First-principles data

r²SCAN+D3(BJ) gives a two-dimensional (2D) nanosheet of PtSn₂Nb₂S₁₀ in Cm, no. 8 (layer number N = 1) a valence band maximum below the vacuum level of 5.82 eV.